RPBE//rev-vdW-DF2 run on HCOOH* dissociation to CHOH* + O* on CO/Mo(110) with 10.7 CO species/nm², 1.12 nm² cell (remark: the reactant is unbound in this method, so this means little) finished: transition-state energy relative to the adsorbed reactant = 1.31 eV
RPBE//rev-vdW-DF2 run on WOF₄(ads) → WOF₃(ads) + F(ads) on Si-terminated tetragonal WSi₂(112), N(CH₃)₂-precovered at 3.2 nm⁻², 1.24 nm² cell (remark: DFT didn't follow the whole path; the reactant is unbound in this method, so this means little) finished: transition-state energy relative to the adsorbed reactant = 0.80 eV